harmonic transition-state theory on optB88-vdW//rev-vdW-DF2 run on cyclo[C(CH2O)CHCHCHCH]_ads → cyclo[C(CHO)CHCHCHCH]_ads + H_ads at the iridium (100) surface (remark: the same calculation in rev-vdW-DF2 missed its lab check on barriers) finished: base-10 logarithm of the forward reaction rate constant in s⁻¹ at 200 °C = 7.1, base-10 logarithm of the forward reaction rate constant in s⁻¹ at 300 °C = 8.2, base-10 logarithm of the forward reaction rate constant in s⁻¹ at 400 °C = 9.0, log10 k_b (s⁻¹ per site, unit coverages) at 300 °C = 6.4
harmonic transition-state theory on r2SCAN+rVV10//rev-vdW-DF2 run on reaction AlH(acac)* → Al(acac)* + H* on Al-terminated NiAl(100), acac: acetylacetonate (remark: the same calculation in rev-vdW-DF2 missed its lab check on barriers) finished: base-10 logarithm of the forward reaction rate constant in s⁻¹ at 200 °C = 6.6, base-10 logarithm of the forward reaction rate constant in s⁻¹ at 300 °C = 7.9, base-10 logarithm of the forward reaction rate constant in s⁻¹ at 400 °C = 8.7, log10 k_b (s⁻¹ per site, unit coverages) at 300 °C = 9.9
harmonic transition-state theory on r2SCAN+rVV10//rev-vdW-DF2 run on the reaction CF3C(O)CC(CF3)O* → CF2C(O)CC(CF3)O* + F* on Rh(100) (remark: the same calculation in rev-vdW-DF2 missed its lab check on barriers) finished: base-10 logarithm of the forward reaction rate constant in s⁻¹ at 200 °C = 2.5, base-10 logarithm of the forward reaction rate constant in s⁻¹ at 300 °C = 4.4, base-10 logarithm of the forward reaction rate constant in s⁻¹ at 400 °C = 5.7, log10 k_b (s⁻¹ per site, unit coverages) at 300 °C = 3.5
harmonic transition-state theory on r2SCAN+rVV10//rev-vdW-DF2 run on Cp2MoH2_ads → CpMoH2_ads + Cp_ads on Mo(110) precovered with 4.6 nm⁻² of H, 1.75 nm² surface supercell (remark: the same calculation in rev-vdW-DF2 missed its lab check on clean surfaces' barriers; an adsorbate's ring lies on the surface, and has nearly left its metal; may be too fast, as any rise to the separated fragments isn't counted) finished: base-10 logarithm of the forward reaction rate constant in s⁻¹ at 200 °C = 9.4, base-10 logarithm of the forward reaction rate constant in s⁻¹ at 300 °C = 10.0, base-10 logarithm of the forward reaction rate constant in s⁻¹ at 400 °C = 10.5
harmonic transition-state theory on RPBE//rev-vdW-DF2 run on the reaction Ru(EtCp)2* → Ru(cyclo[C(CHCH3)CHCHCHCH])(EtCp)* + H* on Ru(0001) precovered with 7.5 CO per nm², 1.59 nm² cell (remark: may be too fast, as any rise to the separated fragments isn't counted; the reactant is unbound in this method, so this means little) finished: base-10 logarithm of the forward reaction rate constant in s⁻¹ at 200 °C = 4.7, base-10 logarithm of the forward reaction rate constant in s⁻¹ at 300 °C = 6.1, base-10 logarithm of the forward reaction rate constant in s⁻¹ at 400 °C = 7.2